Calculated properties

AlIn3Sb2As2 (Pm)
functional: DFT (PBEsol)
mean distance between the antimony site and the 4 closest atoms: 2.756 Å

SbAlPAs (#9)
functional: DFT (PBEsol)
mean distance between the antimony site and the 4 closest atoms: 2.718 Å

Ga3AlPSb3 (Cm)
functional: DFT (PBE)
mean distance between the antimony site and the 4 closest atoms: 2.672 Å

Zn2SbAsO7 (#12)
functional: DFT (PBEsol)
mean distance between the antimony site and the 4 closest atoms: 1.923 Å

ordered Ga0.25Al0.75Sb (#8)
functional: DFT (PBEsol)
mean distance between the antimony site and the 4 closest atoms: 2.665 Å

ordered Sb0.5As2.5Ga2 (#8)
functional: DFT (PBE)
mean distance between the antimony site and the 4 closest atoms: 2.924 Å

B6N5Sb (Cm)
functional: DFT (PBE)
mean distance between the antimony site and the 4 closest atoms: 2.488 Å

AlGa2Sb3 (#8)
functional: DFT (PBEsol)
mean distance between the antimony site and the 4 closest atoms: 2.656 Å

SbO2Br (#123)
functional: DFT (PBE)
remark: doubtful
mean distance between the antimony site and the 4 closest atoms: 1.941 Å

SbTeI (#14)
functional: r²SCAN+D3(BJ)
mean distance between the antimony site and the 4 closest atoms: 3.013 Å

InGa2Sb3 (Cm)
functional: DFT (PBE)
mean distance between the antimony site and the 4 closest atoms: 2.755 Å

Sb2Ga3As5 (#8)
functional: DFT (PBE)
remark: doubtful: the cells may differ in a second way, such as a distortion that only some of them made, so their differences needn't come from the stated change
mean distance between the antimony site and the 4 closest atoms: 2.903 Å

Sb2AlGaN4 (#6)
functional: DFT (PBE)
mean distance between the antimony site and the 4 closest atoms: 2.358 Å

Al3Ga3Sb2N4 (#8)
functional: DFT (PBEsol)
mean distance between the antimony site and the 4 closest atoms: 2.652 Å

Ga2In4Sb3As3 (#8)
functional: DFT (PBEsol)
mean distance between the antimony site and the 4 closest atoms: 2.736 Å

Al2Ga3InSb6 (#8)
functional: r2SCAN meta-GGA
mean distance between the antimony site and the 4 closest atoms: 2.695 Å

Ga4SbP3As2 (#8)
functional: DFT (PBEsol)
mean distance between the antimony site and the 4 closest atoms: 2.706 Å

Al2In4P3Sb3 (#8)
functional: DFT (PBEsol)
mean distance between the antimony site and the 4 closest atoms: 2.722 Å

ordered GaSb0.5As0.5 (#12)
functional: DFT (PBEsol)
mean distance between the antimony site and the 4 closest atoms: 2.641 Å

AlGa2InSb4 (#8)
functional: DFT-LDA
mean distance between the antimony site and the 4 closest atoms: 2.676 Å